First-principles data

With HSE, we obtain for Ag incorporated on the Hf sublattice in hafnium oxide (HfO2) (Pca21, no. 29) (remark: less sure for a partly filled d or f shell; the carriers may be the host's own; a charge may not be stable; the host's gap may be too narrow) a (+1/0) charge transition level above the VBM of 0.56 eV and a (+1/0) charge transition level below the CBM of 5.51 eV.